Simulation summary

With r2SCAN+rVV10 shifted to the HSE06 gap, we obtain for Bi$_3$PSe$_3$ in P2$_1$/m a static index of refraction (electronic only) of 4.70, an ε$_∞$ of 22.1, an optical constant n at 589 nm of 5.30, a static electronic birefringence of 1.348, a birefringence at a wavelength of 589 nm of 0.624 and a direct absorption edge (α = 1 μm⁻¹) of 0.92 eV.